At the diffusion Monte Carlo on cohesion (with LDA's fixed nodes, against r2SCAN) level, Be4MgCN2 (R-3m) shows a cohesive energy correction ΔE_coh from diffusion quantum Monte Carlo of -0.26 eV per atom.